Calculated properties

At the WC level, trigonal AuCuNi4 (P-3m1, No. 164) (periodic 1/1 multilayer) shows a density of states within about 0.4 eV of the Fermi level of 1.304 states/eV per atom, a spin polarisation near the Fermi level of -60.16 % and a largest spin moment on one atom of 0.567 μB. At the r2SCAN+rVV10 level, trigonal MoTiS2Te2 (P3m1, No. 156) shows a volume of 22.4 Å³ per atom.